Calculations on the Ca_C defect in 3C-silicon carbide (relaxed off-site Ca configuration, +2 charge state) with PBEsol (partly with r²SCAN force constants) + T-matrix (remark: not checked against measurements; the defect's scattering is probably a little low; a charged defect's resonance can depend on the cell's size; from a small supercell, whose images affect the defect strongly) yield a f_res,min from the phonon scattering phase shifts, sharp or broad resonance of 3.5 THz.